[OFR2] Ta11CdSe24 (P31m, no. 157): density of states within about 0.4 eV of the Fermi level = 0.610 states/eV per atom
[r²SCAN] MnNiZn4Cd2 (P4/mmm, no. 123): net magnetic moment = 0.44 μB/atom
[PBEsol] Y2Au3AgGa4 (P-4m2, no. 115), Y_i⁰ center, 30-atom supercell, referenced to the pure elements (remark: doubtful): formation energy = 1.24 eV
[r²SCAN] Ca2Ni3CuSi2 (P3m1), neutral Si vacancy (next to 3 Cu and 3 Ni), 32-atom cell: density of states within about 0.4 eV of the Fermi level = 0.512 states/eV per atom
[PBEsol] Hf2Co2Zn, (010) slab, ≈10-Å-thick layer, indices in the ordered crystal's lattice basis: theoretical band gap = 0.00 eV
[optB88-vdW] YScRuAg (P4mm), (110) surface, 4.7 Å film: density of states within about 0.2 eV of the Fermi level = 0.645 states/eV per atom
[r²SCAN] D022 TaAl3 (I4/mmm), Re substituting for Al (site 1 of 2), 1 in 27: substitution energy = 1.72 eV
[r2SCAN+rVV10] LiCa2NSe (P4/mmm, no. 123), O_N center, substituted fraction x = 1/8 (remark: doubtful: it includes the strain energy of another functional's geometry): substitution energy = -3.11 eV
[BEEF-vdW] TiPt2Se3Te3 (P3m1, no. 156): density of states within about 0.4 eV of the Fermi level = 0.463 states/eV per atom, spin polarisation near the Fermi level = 30.76 %, largest spin moment on one atom = 0.369 μB
[MACE-MPA-0 (machine-learned potential)] SrCd2 (Imma): formation energy = -0.35 eV/atom
[r²SCAN] YScSb (P4/nmm), (100) surface, 6.4 Å film: mean distance to the nearest neighbour = 3.057 Å, distance between the film's outermost nuclei = 4.532 Å, shortest distance between two atoms = 3.004 Å
[r²SCAN] Ag2Te2Se (100) surface (C2/m, no. 12), 13.8 Å thick film (remark: doubtful: it includes the strain energy of another functional's geometry): surface energy = 0.39 J/m2
[HSE06] Ba4CaF10 (I4/m, no. 87): theoretical smallest direct gap = 8.761 eV
[LDA] V2CGe (11-20) surface (R3m, no. 160), 8.8 Å thick film: work function = 4.28 eV
[SOGGA] La4CoBi2 (I4/mmm), (100) surface, 7.4 Å film: density of states within about 0.2 eV of the Fermi level = 1.074 states/eV per atom
[r2SCAN+D3(BJ)] NaAuC2 (P4/mmm, no. 123): volume = 17.5 Å³/atom